- wurtzite gallium monoarsenide, ε = -2.25% along [11-20], all other strain components zero: revPBE energy relative to the unstrained cell 4.354 meV/atom, uniaxial stress, positive in tension -2.571 GPa